When an O vacancy (charge +1; the missing O was bonded to 1 In, 1 Ga and 1 Zn; nearest metals Ga at 1.6 Å, Zn at 2.4 Å, In at 3.3 Å, Zn at 3.3 Å and Zn at 3.4 Å) in amorphous InGaZnO4 of low density (5.24 g/cm³) is calculated with HSE06 on r2SCAN geometries (remark: not checked against measurements; a learned potential made the glass; this form is never the stable one in HSE06), the square root of the second central moment of the full EPR spectrum due to In, Ga and H hyperfine interactions is 105.4 mT, the second-moment width √M$_{2}$ of the full In, Ga and H ESR hyperfine envelope omitting the nucleus with the largest share of M$_{2}$ is 7.3 mT and the spin participation ratio (as a fraction of a cell of about 170 atoms) is 0.025.